Compound	Theory	Remark	0 K thermochemical limit for the reaction [eV]
gas-phase ion-pair formation e⁻ + HfCp(OH) → HfCp⁺ + OH⁻ + e⁻	CCSD(T)//ωB97X-D3(BJ)	not checked against measurements; a ground state's spin is unsure	10.03
the gas-phase dissociative electron attachment e⁻ + CrF5 → CrF4 + F⁻	B2GP-PLYP-D3(BJ)//ωB97X-D3(BJ)	not checked against measurements	-1.79
the gas-phase ion-pair formation e⁻ + NbF5(PH3) → NbF4(PH3)⁺ + F⁻ + e⁻	PBE0-D3(BJ)//ωB97X-D3(BJ)	not checked against measurements	9.24
gas-phase dissociative ionization e⁻ + MoMeCl → MoMe⁺ + Cl + 2 e⁻	CCSD(T)//ωB97X-D3(BJ)	not checked against measurements	11.36